Calculated properties

## GaN, substitutional W on the Ga site
r2SCAN with HSE06 band edges results
remark: an unsure finite-size correction
zero phonon line (electron capture at charge +3): 1.70 eV
relaxation energy (electron capture at charge +3): 0.50 eV
mean phonon energy (electron capture at charge +3): 85 meV
lower bound on the Huang Rhys factor (electron capture at charge +3): 5.9
classical barrier to nonradiative capture (electron capture at charge +3): 0.73 eV
emission width at 300 K (electron capture at charge +3): 0.50 eV

## the aqueous equilibrium [MoO2(C4H5O6)(OH)(H2O)] ⇌ [MoO2(C4H4O6)(OH)(H2O)]⁻ + H⁺, ligand, in any protonation state: L-tartrate
r2SCAN-D4/SMD//B3LYP-D4 with 12 explicit outer waters results
remark: the same calculation in ωB97M-V/SMD missed its lab check; the method's mean absolute error on like measurements is 2.6 log units
pKa at 25 °C: 2.7

## clean a-InGaZnO₄ slab, C atom (bonded to 3 H and N; one of 8 alike) of intact adsorbed Zr(NMe2)4, coverage = 0.86/nm2
r2SCAN+rVV10 results
remark: one small patch, and a learned potential made the glass; partly dissociated, with a bond stretched by over 18%
shortest bond length C-H: 1.09 Å
longest bond length C-H: 1.10 Å
bond length C-N: 1.47 Å
height above the adsorbate-free surface's top heavy atom: 0.8 Å

## reaction Al(acac)(CH3)2* → Al(acac)(CH3)* + CH3* on Mo(321), acac: acetylacetonate
harmonic transition-state theory on rev-vdW-DF2 results
remark: this method missed its lab check on barriers; a stray imaginary mode, so a lower structure may lie near; the barrier may be far too high, as the path may not begin at the reactant's lowest pose; no saddle was found on the path
log10 of the forward rate constant in s⁻¹ (200 °C): 6.8
log10 of the forward rate constant in s⁻¹ (300 °C): 7.9
log10 of the forward rate constant in s⁻¹ (400 °C): 8.7
log10 of the backward rate constant in s⁻¹ (300 °C, per site at unit coverages): 3.6
log10 of the reaction probability per collision from the gas (300 °C): 0.0

## hydroxylated α-Al₂O₃(0001) surface with 15.3 bridging OH groups per nm², band of the bend of OH bonded to two Al (the 2nd highest in wavenumber of 4 such; 2 modes per cell) at the reacting site before the step O-H* + O-MoF5* → (O)2MoF4* + HF (earlier: MoF6 binds at O-H and loses F as HF), cell area 1.4 nm²
PBEsol results
remark: such values missed their lab check in r2SCAN+rVV10
harmonic wavenumber (intensity-weighted mean): 832 cm-1

## gaseous Sr(OH), name: hydroxostrontium
ωB97X-D3(BJ) results
Sr-O distance: 2.118 Å

## dissociation of adsorbed CH₃C(C)CH into adsorbed CH₃C(C)C and H on Ru(0001)
r2SCAN+rVV10//rev-vdW-DF2 results
remark: the same calculation in rev-vdW-DF2 missed its lab check
activation barrier from the adsorbed reactant: 0.65 eV

## cubic BAs (F-43m), Cr on B's site, charge +1, 2 unpaired electrons, no free-carrier scattering, 1e20 defects/cm³
PBEsol (partly with r2SCAN force constants) + T-matrix and Boltzmann transport results
remark: the same calculation in r2SCAN missed its lab check on dopants that give free carriers; leaves out scattering by the defect's spin or reorientation; from a small supercell, whose images affect the defect strongly
mean phonon-defect scattering rate from the mass change alone (1.5 THz): 0.083 ns⁻¹
mean phonon-defect scattering rate from the mass change alone (2 THz): 0.30 ns⁻¹
mean phonon-defect scattering rate from the mass change alone (3 THz): 2.4 ns⁻¹
mean phonon-defect scattering rate from the mass change alone (4 THz): 16 ns⁻¹
mean phonon-defect scattering rate from the mass change alone (6 THz): 11 ns⁻¹
mean phonon-defect scattering rate from the mass change alone (8 THz): 4.4 ns⁻¹

## gas-phase reaction GaI → Ga + I
a collision-limit estimate on ωB97M-V//PBE0-D3(BJ) results
remark: not checked against measurements; spin-orbit coupling is treated only roughly
log10 of an upper bound on the high-pressure rate constant in s⁻¹ (200 °C): -20.6
log10 of an upper bound on the high-pressure rate constant in s⁻¹ (300 °C): -14.5
log10 of an upper bound on the high-pressure rate constant in s⁻¹ (400 °C): -10.2

## monoclinic HfO₂ (P2₁/c), interstitial H neighboring substitutional Ti on the Hf site, charge +1, C1 symmetry, local vibrational mode: the 2nd highest of 2, a bend or wag of H across its bond to O
HSE06 at r2SCAN's lattice results
harmonic wavenumber: 972 cm-1

## amorphous SrTiO3, reaction Ti-O + H2O → Ti-OH + H-O of one molecule with one Ti-O bond, at one 1.78 Å bond picked as typical, with the attacked Ti bonded to 4 O, and the leaving O to 1 Ti and 3 Sr at angles of 99°, 108° and 133° to the bond
r2SCAN on r2SCAN+rVV10 geometries results
remark: barely checked against measurements; a learned potential made the glass; other bonds change too; probably about 0.2 eV too low, to judge by coupled cluster on molecules; the search is unsure in glasses with a metal; the attacked bond doesn't fully break
transition-state energy (relative to the free gas and the empty glass): 0.73 eV

## adsorbate-free CoSi₂(111) cut to expose an intact Si-Co-Si sandwich layer, surface Co atom (bonded to 6 Si, and to C and Al of the adsorbate; level with the adsorbate-free surface's top heavy atom) beside intact adsorbed AlEt3, coverage = 0.91/nm2
PBEsol ΔSCF on r2SCAN+rVV10 geometries results
remark: its lab check passed, but had no case like this; at best metastable, as a reacted form is lower
core-level Co 2p3/2 binding-energy shift (relative to the substrate's own line): -0.09 eV

## polar orthorhombic (Pca21) HfO2 with Sr on 3.12% of the cation sites and compensating vacancies on 1.56% of the O sites, (111) film at -2% biaxial strain, one quasi-random Hf31SrO63 cell, uniform polarization reversal through the tetragonal structure
HSE06 on r2SCAN+rVV10 geometries results
remark: not checked against measurements; the tetragonal structure is distorted
switching barrier: 45.0 meV per formula unit

## tetragonal-phase (P4mm) BaTiO₃(001) with SrO-terminated SrVO₃(001) top and bottom contacts shorted together, film: 17 cation layers, termination: TiO₂, electrodes: SrVO₃ (cubic perovskite) strained to the film, model: abrupt single-domain
spin-polarized r2SCAN+rVV10 on geometries relaxed without spin results
remark: the same calculation in r2SCAN+rVV10 missed its lab check; sensitive to spin; carriers spilled into the film in r2SCAN+rVV10, so barriers and fields reflect a pinned band edge, not the interface; includes any change in the interface's bonding
change in the electron barrier on polarization switching (pointing away from the electrode minus toward it): 0.89 eV

## Heusler LuPd₂Sn, cell and coordinates from the r²SCAN meta-GGA
r2SCAN + spin-orbit coupling + Boltzmann transport with a constant mean free path results
remark: not checked against measurements
transverse orbital magnetoresistance Δρ/ρ (averaged over three axes, with field times mean free path at 100 T nm): 1.1 %
transverse orbital magnetoresistance Δρ/ρ (averaged over three axes, with field times mean free path at 1000 T nm): 35 %
longitudinal orbital magnetoresistance Δρ/ρ (averaged over three axes, with field times mean free path at 100 T nm): 0.84 %
longitudinal orbital magnetoresistance Δρ/ρ (averaged over three axes, with field times mean free path at 1000 T nm): 23 %

## the reaction CH3CH2CH2* → CH3CHCH2* + H* on Ir(111)
rev-vdW-DF2 results
C-H distance in the transition state (breaking bond): 1.49 Å
magnitude of the transition state's imaginary frequency (rigid slab): 677 cm-1
net Bader charge on the adsorbate in the transition state: 0.03 e
zero-point correction to the forward barrier: -0.09 eV

## aqueous conversion of [ReO3(HO2)(H2O2)(H2O)] (distorted octahedral, singlet, ligand bound by 1 O and 1 OH, protonated at O ×2 and coordinated O) to [ReO2(HO2)(O2)] (trigonal bipyramidal, singlet, ligand bound by 3 O, protonated at O), balanced by liquid water; ligand, in any protonation state: peroxide
r2SCAN-D4/SMD//B3LYP-D4 with no outer waters results
remark: not checked against measurements
standard Gibbs energy change at 25 °C: -19.8 kJ/mol

## Si, interstitial C neighboring a B substitutional, charge 0, spin 1/2, about C2v symmetry, nucleus: B with 1 C at 1.47 Å and 2 Si at 2.04 Å, part of the defect, 1.47 Å from the atom with the most spin
HSE06 results
remark: in a test radical the isotropic part was over 25% off the all-electron value
isotropic ¹¹B hyperfine coupling a: -30.0 MHz
axial ¹¹B hyperfine coupling b (A∥ = a + 2b): -1.75 MHz

## one Hf atom filling a monovacancy 2.2 Å beneath the W(110) surface
RPBE on rescaled rev-vdW-DF2 geometries results
remark: the same calculation in rev-vdW-DF2 missed its lab check on pure metals
substitution energy (Hf taken from solid Hf, W returned to solid W): -0.15 eV
segregation energy (from the like site 4.4 Å deep, negative if this site is favored): 0.06 eV

## Lu/Nb-codoped ZrO₂ in the antipolar Pbca phase, 3.12 cation% Lu and 3.12 cation% Nb, stress-free, Zr₃₀LuNbO₆₄ SQS supercell, one configuration
LDA results
remark: not checked against measurements
energy relative to the polar Pca21 phase: -13.7 meV per formula unit

## the (30-34) twin boundary in WC-type TaN
PBEsol results
remark: not checked against measurements; a lower structure may exist; the cut leaves faces that lie above the crystal's plain ones
work of separation: 4.93 J/m²

## acetylacetone (enol) adsorbed on hydroxylated bixbyite Y2O3(111), with 3.1 bridging OH per nm², coverage 0.52 per nm², reacted: split into C5H7O2 (on Y) and H (on O), 1 O-H bond opened
rev-vdW-DF2//r2SCAN+rVV10 results
remark: not checked against measurements; other products may be lower
reactive adsorption energy from the gas (negative if exothermic): -2.16 eV

## the reaction Ti(C6H6)2* → Ti(C6H6)* + C6H6* on Si-terminated C54-TiSi2(111) precovered with 17.6 Si per nm², 1.82 nm² cell
rev-vdW-DF2 results
remark: this method missed its lab check on clean surfaces' barriers; the surface itself rearranges; the layer rearranges into a lower form than its reference; an adsorbed state may be short-lived; the layer is metastable; DFT didn't follow the whole path
reverse activation barrier from the separately adsorbed products: 2.09 eV

## bare monoclinic ZrO2(-111), C atom (bonded to 3 H and N; C-N 1.45 Å; one of 7 alike) of intact adsorbed Hf(NMe2)4, coverage 0.75 per nm²
r2SCAN+rVV10 results
shortest bond length C-H: 1.09 Å
longest bond length C-H: 1.10 Å
height above the adsorbate-free surface's top heavy atom: 4.0 Å

## ferroelectric t-BaTiO₃(001) (P4mm) between (001)-oriented vanadium plates with no voltage across them, 17 cation planes with TiO₂ outermost, V in the bcc structure strained to the film's in-plane cell, sharp-interface monodomain model
RPBE on r2SCAN+rVV10 geometries results
remark: the same calculation in r2SCAN+rVV10 missed its lab check; the electrode is strained by up to 5.9%; carriers spilled into the film in r2SCAN+rVV10, so barriers and fields reflect a pinned band edge, not the interface; includes any change in the interface's bonding
change in the electron barrier on polarization switching (pointing away from the electrode minus toward it): 0.21 eV

## gaseous LaH2(OH), name: dihydrido(hydroxo)lanthanum
ωB97X-D3(BJ) results
zero-point energy: 0.557 eV
lowest harmonic wavenumber: 244 cm-1
highest harmonic wavenumber: 3979 cm-1

## methyl-terminated OSG (SiCOH) with Me/Si ≈ 0.67 (Si₂₇C₁₈O₄₅H₅₄ cell), reaction Si-O + NH3 → Si-NH2 + H-O of one molecule with one Si-O bond, one typical bond, r = 1.61 Å, θ(Si–O–Si) = 139°, nearest neighbors of attacked Si: 4 O, of leaving O: 2 Si
r2SCAN on r2SCAN+rVV10 geometries results
remark: not checked against measurements; the glass is a bond-switching model
energy of the molecule beside the bond before it reacts (relative to the free gas and the empty glass): 0.00 eV

## gas-phase dissociation TaO(OMe)3⁺ → TaO(OMe)2 + OCH3⁺ (rearranged)
ωB97M-V//ωB97X-D3(BJ) results
remark: not checked against measurements
dissociation energy at 0 K: 2.79 eV

## SiH3OC(CF3)(CHC(CF3)(O)) adsorbed on Rh(211)
r2SCAN+rVV10//rev-vdW-DF2 results
remark: the same calculation in rev-vdW-DF2 missed its lab check on binding energies; some starts fell apart, so it may be short-lived; the slab's lower magnetic state isn't used
harmonic free energy of adsorption at 10 Pa (200 °C): -1.53 eV
harmonic free energy of adsorption at 10 Pa (300 °C): -1.22 eV
harmonic free energy of adsorption at 10 Pa (400 °C): -0.92 eV

## neutral He atom interacting with a neutral Al atom in vacuum, lowest electronic state found, head-on collision, vs. center-of-mass energy
scalar-relativistic PBE0 results
remark: not checked against measurements
distance of closest approach (at 1 eV): 1.679 Å
distance of closest approach (at 3 eV): 1.312 Å
distance of closest approach (at 10 eV): 1.004 Å
distance of closest approach (at 30 eV): 0.764 Å
distance of closest approach (at 100 eV): 0.515 Å
distance of closest approach (at 300 eV): 0.3009 Å

## anatase TiO2 with 1 Al for Ti and 1 V for Ti in 8 formula units, lowest arrangement found, stress-free, space group P2
r2SCAN+rVV10 results
remark: not checked against measurements
mean bond length of Ti: 1.938 Å
effective coordination number of Ti: 5.9
mean bond length of Al: 1.901 Å
effective coordination number of Al: 5.9
mean bond length of V: 1.863 Å
effective coordination number of V: 5.8

## Al (Fm3̄m), fully relaxed (001)[100] shear deformation
r²SCAN results
strain energy (at 1.4% shear strain): 0.5 meV/atom
strain energy (at 3.5% shear strain): 2.9 meV/atom
strain energy (at 7% shear strain): 11.4 meV/atom
strain energy (at 10.5% shear strain): 25.0 meV/atom
strain energy (at 14% shear strain): 42.4 meV/atom